Crystal	Theory	Remark	Result
I-4 InPS4(100) on Fm-3m MgO(100)	r²SCAN+rVV10 with HSE06 band edges	-	valence offset (film less substrate) -0.709 eV; conduction offset (film less substrate) -3.94 eV
Im-3m Cs(110) on R-3m TlBiS2(10-14)	r²SCAN+rVV10 with HSE06 band edges	this method failed a lab check: a barrier's change between two metals on one substrate	hole barrier 1.00 eV